First-principles data

In experiments on GaSb (F-43m), the density is 5.61 g/cm³ (cubic) and the cohesive energy is 2.96 eV per atom (heats of formation). r2SCAN+rVV10 predicts that zinc-blende GaSb (space group F$\bar{4}$3m, No. 216) has a density of 5.59 g/cc, an energy above the convex hull of competing phases of -206 meV per atom and a cohesive energy of the solid of 3.12 eV atom⁻¹.

DFT-r2SCAN predicts that In2GaP3 (space group Imm2) has a density of 4.56 g/cc, an energy above the convex hull of competing phases of 16 meV per atom and a cohesive energy of the solid of 3.38 eV atom⁻¹.

DFT-r2SCAN predicts that rhombohedral magnesium zinc sulfide MgZnS$_{2}$ (space group R3m, No. 160) has a density of 3.03 g/cc and a cohesive energy of the solid of 3.57 eV atom⁻¹.